wet-etch step in which aqueous HF$_{2}$⁻ and NH$_{4}$⁺ together break the Si-O bond of the SiO$_{2}$ model SiF$_{3}$-OSiH$_{3}$, extra explicit H2O: 3, etchant: 1 mol/L, preassociated, mechanism: associative; ωB97M-V/C-PCM//B3LYP-D4 (remark: this method missed its lab check); maximum Gibbs energy rise from the reactants or any minimum to a later transition state at 25 °C: 29.3 kJ mol⁻¹; log₁₀(k$_{TST}$/s⁻¹) per bond (25 °C, [preassociated etchant] = 1 M): 7.7
gas-phase dissociative electron attachment e⁻ + ReMe3 → ReMe2 + CH3⁻; ωB97M-V//ωB97X-D3(BJ) (remark: not checked against measurements); thermochemical reaction threshold ΔE(0 K): 2.48 eV
scandium trialuminide (Pm$\bar{3}$m, #221), freestanding 0.61 nm (100) film, 3 atomic planes, Al termination on each side, ordered F adsorption on the top surface at 6 atoms nm⁻², [011] transport at 300 K; RPBE on rescaled r²SCAN geometries (remark: not checked against measurements); Sharvin conductance per unit width with E$_{F}$ shifted by -0.2 eV: 4.37 G₀/nm; Sharvin conductance per unit width with E$_{F}$ shifted by -0.1 eV: 4.48 G₀/nm; Sharvin conductance per unit width with E$_{F}$ shifted by +0.1 eV: 5.41 G₀/nm; Sharvin conductance per unit width with E$_{F}$ shifted by +0.2 eV: 5.59 G₀/nm
gaseous GaMe2(CH2SiMe3), name: dimethyl(trimethylsilylmethyl)gallium; PBE0-D3(BJ)//ωB97X-D3(BJ) (remark: not checked against measurements); AIE: 7.96 eV
elementary step CH$_{3}$CH(CH$_{3}$)OH* + * → CH$_{3}$C(CH$_{3}$)OH* + H* on Co(0001); rev-vdW-DF2 (remark: not checked against measurements); reaction energy for separately adsorbed reactants and products: 0.24 eV
a-InGaZnO$_{4}$ at a low density of 5.53 g/cm³, Ga atom (neighbours O at 1.80, 1.91, 1.94 and 1.95 Å; nearest metal Zn at 2.79 Å; 2.25 Å from the defect) at an O vacancy holding two H (charge +1; as two H on metals; the missing O was bonded to 2 In, 1 Ga and 1 Zn; nearest metals Ga at 1.7 Å, Zn at 2.0 Å, In at 2.6 Å, In at 2.9 Å and Ga at 3.1 Å); r²SCAN (remark: a learned potential made the glass; the structure isn't a minimum in HSE06; this form is never the stable one in HSE06); N$_{s}$↑ − N$_{s}$↓ in the atom's PAW sphere: -0.004 electrons; p-orbital spin population in the atom's PAW sphere: 0.002 electrons; d-orbital spin population in the atom's PAW sphere: 0.009 electrons
isolated neutral S–K atom pair, pair energy minus the sum of the isolated-atom energies, lowest state found; scalar-relativistic ωB97M-V (remark: not checked against measurements); pair potential V(r) at r = 0.15 Å: 10695.8 eV; pair potential V(r) at r = 0.2 Å: 6139.6 eV; pair potential V(r) at r = 0.25 Å: 3898.0 eV; pair potential V(r) at r = 0.3 Å: 2696.1 eV; pair potential V(r) at r = 0.35 Å: 1878.0 eV; pair potential V(r) at r = 0.4 Å: 1330.2 eV
Sb_Si substitutional defect at the (011) twin boundary in C54-type TiSi$_{2}$, area per solute 1.13 nm², axis convention a < b < c; PBEsol (remark: not checked against measurements); min E$_{seg}$ vs. substitutional solute in bulk TiSi$_{2}$ (E$_{seg}$ < 0: segregation favored): -0.14 eV
NO adsorbed on Ru(10-15); detailed balance with unit sticking on RPBE//rev-vdW-DF2 (remark: the same calculation in rev-vdW-DF2 missed its lab check on binding energies); log10 of the rate constant for desorption in s⁻¹ at 200 °C: -6.4; log10 of the rate constant for desorption in s⁻¹ at 300 °C: -2.3; log10 of the rate constant for desorption in s⁻¹ at 400 °C: 0.5
beta-gallia (C2/m, #12), Sn at the Ga position, direction-averaged, octahedral Ga position, defect charge +1, carrier scattering of phonons omitted; PBEsol (partly with r²SCAN force constants) + T-matrix and Boltzmann transport (remark: the same calculation in r2SCAN missed its lab check on dopants that give free carriers; the defect's scattering is probably a little low); critical defect density n$_{c}$ for a 10% loss of lattice thermal conductivity (LTC) at 300 K: 1.8e+20 cm⁻³
zinc-blende ZnS(110), with one H2S for each top Zn, a third of them split into SH and H, surface S atom (bonded to H and Zn, and to Hf of the adsorbate; 0.1 Å below the adsorbate-free surface's top heavy atom) beside the adsorbed product of the step S-H* + Hf(NMe2)4 → S-Hf(NMe2)3* + HNMe2, adsorbed at an areal density of 0.82/nm²; r²SCAN on r²SCAN+rVV10 geometries (remark: the surface is metastable, as it has a lower form; the product may have lower forms); ground-state partial charge on S from Bader analysis: -0.49 e; Bader charge of S with the core hole (hole charge included): -0.36 e
dissociation of adsorbed AlH(CH$_{3}$)$_{2}$F into adsorbed AlH(CH$_{3}$)F and CH$_{3}$ on the Al-terminated RuAl(100) surface; harmonic transition-state theory on optB88-vdW//rev-vdW-DF2 (remark: the same calculation in rev-vdW-DF2 missed its lab check on barriers; an earlier saddle may be higher); log10 of the forward rate constant in s⁻¹ at 200 °C: 6.7; log10 of the forward rate constant in s⁻¹ at 300 °C: 7.7; log10 of the forward rate constant in s⁻¹ at 400 °C: 8.4; log10 of the reverse rate constant in s⁻¹ at 300 °C, per site at unit coverages: 6.2
gaseous ZrEtCl3, name: trichloro(ethyl)zirconium; binary-encounter-Bethe (BEB) theory on Hartree-Fock orbitals with an ωB97M-V threshold (remark: not checked against measurements; Hartree-Fock's electronic state may differ from DFT's); total cross section for ionization by electron impact at 70 eV: 18.0 Å²; total cross section for ionization by electron impact at 100 eV: 17.5 Å²; total cross section for ionization by electron impact at 200 eV: 13.7 Å²; total cross section for ionization by electron impact at 500 eV: 7.98 Å²; total cross section for ionization by electron impact at 1000 eV: 4.82 Å²
diamond cubic elemental silicon, N-Zn pair (N$_{Si}$–Zn$_{Si}$), charge 0, spin 1/2, about Cs symmetry, nucleus: Si with 4 Si at 2.36 to 2.38 Å, 2.36 Å from the atom with the most spin, mean of 2 alike; DD-PBE0 on HSE06 geometries; Voronoi atomic spin population ρ: 0.042 electrons
amorphous Al$_{2}$O$_{3}$ with 7.2 OH/nm², reaction [C4H9O3P]H* + Mo(NtBu)2(NMe2)2 → [C4H9O3P]Mo(NtBu)2(NMe2)* + HNMe2 (Mo(NtBu)2(NMe2)2 = bis(tert-butylimido)bis(dimethylamido)molybdenum) at a full inhibitor layer of butylphosphonic acid (bound by BuPO3H2 + OH* → PC4H10O3* + H2O; 5.4 per nm²), 1.11 nm² surface unit cell, gas-phase pressure of 10 Pa; transition-state theory on HSE06-D3(BJ)//r²SCAN+rVV10 (remark: not checked against measurements; one patch of a glass that a learned potential made; the reference layer relaxed to a lower form; the slab has a lower form; with estimated vibrations); log10 of the probability of reaction per gas-surface collision at 250 °C: -13.0
reaction Al(C2H5)(Cp)* → Al(Cp)* + C2H5* on Al-terminated γ-TiAl(110); harmonic transition-state theory on rev-vdW-DF2 (remark: this method missed its lab check on barriers; the saddle has no imaginary mode on a rigid slab); log10 of the forward rate constant in s⁻¹ at 200 °C: 12.2; log10 of the forward rate constant in s⁻¹ at 300 °C: 12.3; log10 of the forward rate constant in s⁻¹ at 400 °C: 12.3; log10 of the reverse rate constant in s⁻¹ at 300 °C, per site at unit coverages: 11.3
a-In–Ga–Zn–O with cation ratio In:Ga:Zn = 2:1:1, In atom (neighbours O at 2.12, 2.18, 2.21 and 2.31 Å; H at 1.74 Å; nearest metal Ga at 3.02 Å; 1.74 Å from the defect) at an O vacancy holding one H (charge -1; as H on metal; the missing O was bonded to 2 In and 1 Ga; nearest metals Ga at 1.5 Å, In at 1.7 Å, In at 2.3 Å, Ga at 3.8 Å and In at 3.9 Å); LAK ΔSCF on r²SCAN geometries (remark: not checked against measurements; a learned potential made the glass; metals trap two of the electrons, and in HSE06 such forms are almost never as stable as charge +1; without the cell's charged background, about 0.2 eV higher per unit of positive charge); In 3d core-level binding energy shift relative to the In average in the defect-free film: 0.08 eV
hydrogen-free a-SiOC containing 9 at.% carbon (Si$_{42}$C$_{10}$O$_{64}$ cell), reaction Si-O + H2 → Si-H + H-O of one molecule with one Si-O bond, for one representative 1.61 Å Si–O bond, attacked Si coordinated by 4 O, leaving O by 2 Si, Si–O–Si angle 129°; r²SCAN on r²SCAN+rVV10 geometries (remark: not checked against measurements; the glass is a bond-switching model); pre-reaction complex (PRC) formation energy from the free gas molecule and the empty glass host: 0.40 eV
CHCHCHCC + O → CCHCHCC + OH reaction with all species adsorbed on Mo(111); RPBE//rev-vdW-DF2; activation barrier with respect to the separately adsorbed reactants: 0.77 eV
gaseous COS, name: carbonyl sulfide; binary-encounter-Bethe (BEB) theory on Hartree-Fock orbitals with an ωB97M-V threshold (remark: not checked against measurements); k$_{ion}$ (Maxwellian electrons, k$_{BT}$ = 2 eV): 1.2e-16 m³/s; k$_{ion}$ (Maxwellian electrons, k$_{BT}$ = 3 eV): 1e-15 m³/s; k$_{ion}$ (Maxwellian electrons, k$_{BT}$ = 5 eV): 7e-15 m³/s; k$_{ion}$ (Maxwellian electrons, k$_{BT}$ = 10 eV): 3.8e-14 m³/s
VSi2 (P6222), (10-11) surface, outer planes as cut: Si/VSi/V/VSi at depths of 0.0/0.5/1.1/1.7 Å; RPBE//rev-vdW-DF2 (remark: not checked against measurements); E$_{vac}$ − E$_{F}$: 4.47 eV [lab value: VSi2 (P6222): work function = 3.2 eV (298 K)]
cubic indium sesquioxide, Tc at the In position, global-minimum configuration found for each charge state; r²SCAN (remark: the supercell may bias an open shell's anisotropy; not checked against measurements); minimum dE_f/dε over defect orientations for biaxial tensile strain in the (001) plane, q = +2, E$_{F}$ at the VBM: 27 meV/%; maximum dE_f/dε over defect orientations for biaxial tensile strain in the (001) plane, q = +2, E$_{F}$ at the VBM: 41 meV/%; strain sensitivity of the defect formation energy under [110] uniaxial tensile stress, signed minimum over orientations (q = +2, Fermi level at VBM): 7 meV/%; max ∂E$_{form}$/∂ε for [110] uniaxial stress, tension positive, maximum taken over orientations, charge state q = +2, ε$_{F}$ = VBM: 14 meV/%
loss of one Br ligand from Al(N(CH$_{3}$)$_{2}$)Br$_{2}$* to form Al(N(CH$_{3}$)$_{2}$)Br* and Br* on Al$_{3}$Ta(110) with Al termination; RPBE//rev-vdW-DF2; E$_{a}$ from the adsorbed reactant: 0.44 eV; E$_{TS}$ relative to the gas-phase reactant: -1.11 eV
LiNbO3-type lithium metatantalate, Na at the Li position; G₀W₀@r²SCAN + r²SCAN relaxation energies (remark: the carriers may be the host's own; a charge may not be stable; the host's gap is unsure; the carriers probably lie mostly on the host's atoms; not converged with the cell's size; not checked against measurements); transition level (4+/3+) above E$_{v}$: 0.76 eV